When NiAgF2 (R-3m) is calculated with r²SCAN (remark: doubtful), the average DOS within approximately ±0.2 eV of the Fermi level is 0.134 states/eV per atom and the spin polarization ratio near the Fermi energy is -49.76 %.
When the (100) surface of SrS3 (P-421m) (10.0 Å film) is calculated with mBEEF, the calculated band gap is 1.79 eV.
We ran DFT-LDA on AlFe₆Si₅(001) (Immm) (17.5 Å slab) (remark: doubtful: it includes the strain energy of another functional's geometry) and found that its surface energy is 2.66 J/m2.
We ran r2SCAN+D3(BJ) on Sb_Mo in VMoS₂Se₂ (P6̄m2) (sublattice concentration 1/4) and found that its average DOS within approximately ±0.4 eV of the Fermi level is 0.374 states/eV per atom, its spin polarization ratio near the Fermi energy is 3.71 % and its maximum spin magnetic moment on a single atom is 1.211 Bohr magnetons.
We ran vdW-DF on Pt_Pd (4-fold site) in Pd₂BaP₂ (Cmme) (sublattice concentration 1/12) (remark: doubtful: it includes the strain energy of another functional's geometry) and found that its substitutional energy is -0.02 eV.
When Bi_Sn in SnZn₂Rh₄Si (P4/mmm) (sublattice concentration 1/4) is calculated with EV93, the average DOS within approximately ±0.4 eV of the Fermi level is 0.335 states/eV per atom.
When cotunnite HfO2 (Pnma) is calculated with r²SCAN, the median of the energy distribution of optical transitions is 9.483 eV.
We ran HSE03+SOC on MoNbTaP₃(010) (Cm) (9.8 Å slab) (remark: doubtful: it includes the strain energy of another functional's geometry) and found that its surface energy is 2.64 J/m2.
We ran PET-OMat-S+D3(BJ) (machine-learned potential) on Cd_Sn⁰ (site 1 of 2) in SnCdO₂ (Pmm2) (24-atom supercell, elemental reference states) (remark: doubtful: a label or description may not fit the structure that was computed) and found that its ΔE_f is 1.52 eV.
When V_Ag⁰ in AgCaF₄ (C2/c) (simulation box of 24 atoms) is calculated with r²SCAN, the calculated largest energy gap near the Fermi level is 4.571 eV and the calculated occupied-unoccupied gap is 0.000 eV.
When In₂GeSTe₂(110) (I4mm) (11.8 Å slab) is calculated with DFT-LDA (remark: doubtful: it includes the strain energy of another functional's geometry), the surface energy is 0.34 J/m2.
We ran GGA-PBEsol on the (100) surface of K2NaCdF6 (I4/m) (12.0 Å film) (remark: doubtful: the average over energy may be far from the value at the Fermi level itself, and can even change the other way) and found that its average DOS within approximately ±0.2 eV of the Fermi level is 1.171 states/eV per atom.
We ran HISS on Zr₂N₂Te (P6₃/mmc) and found that its average DOS within approximately ±0.2 eV of the Fermi level is 0.035 states/eV per atom.
We ran DFT-LDA on Al₃CuRu₂(100) (P4/nmm) (8.5 Å slab) and found that its average DOS within approximately ±0.2 eV of the Fermi level is 0.516 states/eV per atom.
We ran AM05 on Cuᵢ⁰ in Zn₄HgMgTe₆ (Cm) (simulation box of 36 atoms) and found that its calculated largest energy gap near the Fermi level is 0.793 eV and its calculated occupied-unoccupied gap is 0.000 eV.
When Al substituting for In in chalcopyrite AgInS2 (I-42d) (1 in 8) is calculated with GGA-PBEsol, the substitutional energy is -1.24 eV.
We ran r²SCAN on Hf_Gd in Ti₂Gd₂O₇ (Fd3̄m) (sublattice concentration 1/8) and found that its net spin magnetic moment per cell is 50 Bohr magnetons and its maximum spin magnetic moment on a single atom is 6.914 Bohr magnetons.
We ran vdW-DF3-opt2 on the (101) surface of Y5RhPd4 (P4/mmm) (13.5 Å film) and found that its WF is 3.72 eV.
We ran DSH on S substituting for Br (next to 2 Be) in CsBeBr3 (Cmc21) (1 in 18) and found that its calculated occupied-unoccupied gap is 4.220 eV, its net spin magnetic moment per cell is 1 Bohr magnetons and its maximum spin magnetic moment on a single atom is 0.528 Bohr magnetons.
When Rb₂TeBr₂Cl₂I₂ (C2/m) is calculated with HSE, the calculated band gap is 2.56 eV.
When AlGaP₂ (P2/m) is calculated with r2SCAN+D3(BJ)-ATM, the average volume per atom is 20.6 A^3/atom.
We ran HSE on Zn₂MnN₃(100) (Cmc2₁) (4.7 Å slab) (remark: not the ground state; doubtful: this k-mesh is coarse for a metal) and found that its electron affinity (EA) is 3.89 eV.
When NbTaGe (Pnma) is calculated with r²SCAN, the average DOS within approximately ±0.4 eV of the Fermi level is 0.361 states/eV per atom.
When RuCs₂O₂Cl₄(100) (I4/mmm) (10.9 Å slab) is calculated with GGA-PBEsol, the electron affinity (EA) is 5.20 eV.